| Compound | Symmetry | System | Functional | Remark | Sr 3d core-level binding energy shift relative to substitutional Sr on the Hf site in charge state -2 [eV] |
|---|---|---|---|---|---|
| HfZrO$_{4}$ | Pc, no. 7 | $\mathrm{Sr_{Hf}}$–$\mathrm{F_{O}}$ complex, polar orthorhombic phase, Hf and Zr in alternate (001) planes, charge -1, on the O site with 2 Hf at 2.04 to 2.13 Å and 1 Zr at 2.17 Å, atom: Sr with 1 F at 2.26 Å and 7 O at 2.31 to 3.08 Å, part of the defect | PBEsol ΔSCF on r²SCAN geometries | such values missed their lab check, which had only other elements | 0.41 |